First-principles data

1. single W adatom on Mo(110)-(2×1)-O with 0.5 ML of O in threefold hollow sites, including any reaction with the surface: DFT (PBEsol) (remark: the same calculation in r2SCAN+rVV10 missed its lab check; it reacts with the surface, and a lower structure may well be missing) binding energy relative to the free atom (positive = bound) 6.67 eV
2. single Zn adatom on the Ta(110) surface, unreacted with the surface: r2SCAN+rVV10 (remark: this method missed its lab check) binding energy relative to the free atom (positive = bound) 1.97 eV